Simulation summary

trigonal Pb5CdS5Se (P3m1) (+2% strain along the [0001] axis, no transverse cell relaxation) was studied in LDA, where its E_strain equals 2.788 meV per atom and its uniaxial stress (tension positive) equals 1.815 GPa. Within SevenNet-l3i5 (machine-learned potential), rhombohedral Ni5AuSn6 (R-3) (under biaxial strain of -2.25% in the (0001) plane, other dimensions fixed) is found to have a lowest Γ-point phonon frequency excluding acoustic modes (imaginary reported as negative) of 49.78 1/cm.